Calculated properties

Within WC, TiMoP (space group Pmn21) is found to have a D(E) averaged from about 0.4 eV below to about 0.4 eV above EF of 0.579 states/eV per atom.